Computed values

HSEsol predicts that a sheet of CrPCl (+3% uniaxial strain in its plane, at right angles to a shortest lattice vector) has a net magnetic moment of 0.67 μB per atom.